crystal  space group  method  inverse screening length μ [Å⁻¹]
ordered Mg0.5Cd0.5Te0.25Se0.75  C2, No. 5  a fit to the RPA's screening (on r2SCAN's bands)  1.15
Y3Sc2Ga3O12 garnet  -  a fit to the RPA's screening (on r2SCAN's bands)  1.42
Ba3Al3N5  P-1, No. 2  a fit to the RPA's screening (on r2SCAN's bands)  1.32
CuInAl4S8  F-43m, No. 216  a fit to the RPA's screening (on r2SCAN's bands)  1.29
Zn3BeS4  R3m, No. 160  a fit to the RPA's screening (on r2SCAN's bands)  1.30
Mg2GaSbN4  Pc, No. 7  a fit to the RPA's screening (on r2SCAN's bands)  1.34
ScAsTe  Pnma, No. 62  a fit to the RPA's screening (on r2SCAN's bands)  1.29
ordered Ge0.125Si0.875  P-43m, No. 215  a fit to the RPA's screening (on r2SCAN's bands)  1.22
RbC3O3  C2/m, No. 12  a fit to the RPA's screening (on r2SCAN's bands)  1.29
LiAgO  I4/mmm, No. 139  a fit to the RPA's screening (on r2SCAN's bands)  1.29
InVO4  Cmcm  a fit to the RPA's screening (on r2SCAN's bands)  1.36
Cu2SiSe3  Cc  a fit to the RPA's screening (on r2SCAN's bands)  1.25